Calculated properties

| Crystal | Case | Theory | Remark | Core-level O 1s binding energy (from the vacuum level of the adsorbate-free surface, calibrated to one measured line) [eV] | Core-level O 1s binding-energy shift (relative to the substrate's own line) [eV] |
|---|---|---|---|---|---|
| (101)-oriented α-cristobalite SiO2 with a single-silanol surface concentration of 4.9 × 10¹⁴ cm⁻² | surface O atom (bonded to Si; accepting an H bond from N, accepting 2 H bonds from O; 0.1 Å below the adsorbate-free surface's top heavy atom) beside reacted HNEtMe (turned into C3H10N (with H from the slab, with no bond to the surface)), 0.61 nm⁻² coverage | PBEsol ΔSCF on r2SCAN+rVV10 geometries | its lab check passed, but had no case like this; other products may be lower | 535.93 | -2.01 |